Computed values

When Ru(10-15) slab with a CO adsorbate layer (1.35 nm² surface supercell) is calculated with r2SCAN+rVV10//rev-vdW-DF2 (remark: a forced packing, past saturation), the mean adsorption energy per adsorbate (negative if bound) (17.7 per nm²) is -1.41 eV.